Computed values

Measurements on SiC (3C, F-43m) find a smallest direct gap of 6.0 eV (298 K). LAK gives 27R-silicon carbide a calculated smallest direct gap of 4.096 eV.

PBE+D3(BJ) gives CuInGeSe4 (I-4) a volume of 25.2 Å³ per atom.